DFT results

Ti4SbAsN2 (P-6m2) by r2SCAN meta-GGA → closest Ti–N contact distance 2.12 Å, closest Ti–As contact distance 2.61 Å, closest Ti–Sb contact distance 2.85 Å
Al2Si2O5(OH)4 (Cc) by r2SCAN+rVV10 → calculated electronic band gap 5.8 eV
CaPd6Bi6 (Immm) by r2SCAN meta-GGA → E_form -0.3 eV per atom
FePd3O6 (Cmmm) by r2SCAN+U → B/G ratio 2.88, longitudinal sound velocity 6.45 km/s, sound velocity v_T (shear mode) 3.14 km/s, Debye velocity 3.53 km/s, θ_D 473 K, κ_L,min 1.4 W/(m·K)